Simulation summary

Q: What does r2SCAN shifted to the HSE06 gap give for Pb2PdF6 (Cmce)?
A: The direct absorption onset at α = 1 μm⁻¹ is 4.04 eV, the computed offset of the absorption onset above the band gap is 0.47 eV, the direct absorption onset at α = 10 μm⁻¹ is 4.19 eV, the α_direct at λ = 589 nm is 0.00 per μm and the η_max of an ideal 0.5 μm thick solar cell (direct transitions only) is 0.1 %.

Q: What does r2SCAN give for Y₂Mg₃Ni₂ (C2/m, no. 12)?
A: The unscreened Drude plasma frequency ħω_p is 3.99 eV, the minimum Drude plasma frequency over polarization directions is 3.36 eV, the lowest plasmon energy is 12.18 eV, the negative of the ratio of the real to the imaginary part of the permittivity at 633 nm is 0.52, the solar absorptance of an opaque sample is 35 % and the VLT (10 nm film) is 30 %.

Q: What does r2SCAN give for CaIrGaAl (C2/m, no. 12)?
A: The real part of the dielectric function at 633 nm is -7.9 and the ε2 at 633 nm is 12.

Task: estimate the r2SCAN + SOC result for KAgSn₂Br₆ (P1, no. 1).
Answer: spin splitting of the valence band 49 meV, valence-band linear Rashba/Dresselhaus spin-splitting coefficient 0.48 eV Å, conduction band spin-splitting energy 120 meV and conduction-band spin-splitting coefficient α 0.53 eV Å

Task: estimate the r2SCAN shifted to the HSE06 gap result for BaSiO₃ (C2/c, no. 15).
Answer: direct absorption onset at α = 1 μm⁻¹ 7.01 eV, computed offset of the absorption onset above the band gap 0.73 eV, direct absorption onset at α = 10 μm⁻¹ 7.66 eV, α_direct at λ = 589 nm 0.00 per μm and η_max of an ideal 0.5 μm thick solar cell (direct transitions only) 0.0 %

Task: estimate the r2SCAN result for Li3Mg2BrO6 (C2/m).
Answer: number of 4p electrons per bromine atom in filled states 2.6, normalized first moment of the occupied Br 4p projected density of states about the VBM -7.09 eV, number of 2p electrons per oxygen atom in filled states 5.1 and normalized first moment of the occupied O 2p projected density of states about the VBM -2.71 eV

Task: estimate the r2SCAN result for Rh3SbTe (Pmc21).
Answer: reflectivity (450 nm) 52 %, reflectivity (550 nm) 56 %, reflectivity (633 nm) 55 % and reflectivity (650 nm) 55 %

Task: estimate the r2SCAN+U result for NiIr₃O₆ (P2/m, no. 10).
Answer: elastic stiffness constant C44 53.4 GPa, elastic stiffness constant C55 74.0 GPa, elastic stiffness constant C66 67.0 GPa, elastic stiffness constant C15 -9.2 GPa, elastic stiffness constant C25 -24.7 GPa and elastic stiffness constant C35 -6.0 GPa